crystal & symmetry & system & functional & remark & result \\
\hline
zincblende SiC & - & boron-for-carbon substitution (B_C), 3C polytype, charge +1, spin 1, about C3v symmetry, nucleus: C with 4 Si at 1.88 to 1.90 Å, 3.09 Å from the atom with the most spin, mean of 6 alike & DD-PBE0 on HSE06 geometries & the ground state is unsure & ¹³C Fermi contact term a 5.22 MHz; anisotropic ¹³C HFC A_aniso (A∥ = A_iso + 2A_aniso) 3.87 MHz; atomic spin population (Voronoi partitioning) 0.079 electrons \\
diamond cubic Si & Fd-3m & Sb on Si's site next to interstitial C, charge +2, spin 1/2, about Cs symmetry, nucleus: C with 3 Si at 1.77 to 1.85 Å, part of the defect and with the most spin & r2SCAN on HSE06 geometries & in a test radical the isotropic part was over 25% off the all-electron value & ¹³C Fermi contact term a 83.7 MHz; anisotropic ¹³C HFC A_aniso (A∥ = A_iso + 2A_aniso) 43.8 MHz \\
diamond (C) & - & divacancy (v_C–v_C), charge +1, spin 1/2, about Cs symmetry, nucleus: C with 3 C at 1.49 to 1.50 Å, 3.07 Å from the atom with the most spin, mean of 2 alike & r2SCAN on HSE06 geometries & may be spin-contaminated; in a test radical the isotropic part was over 25% off the all-electron value & ¹³C Fermi contact term a 158 MHz; anisotropic ¹³C HFC A_aniso (A∥ = A_iso + 2A_aniso) 38.8 MHz \\
low quartz (SiO2) & - & complex formed by a carbon-for-oxygen substitution and a carbon-for-silicon substitution (C_O–C_Si), charge -1, spin 1/2, about C1 symmetry, nucleus: C with 3 O at 1.39 to 1.42 Å and 1 C at 1.50 Å, part of the defect, 1.5 Å from the atom with the most spin & DD-PBE0 on HSE06 geometries & this charge is never the stable one & ¹³C Fermi contact term a -33.6 MHz; anisotropic ¹³C HFC A_aniso (A∥ = A_iso + 2A_aniso) 1.55 MHz; atomic spin population (Voronoi partitioning) 0.006 electrons \\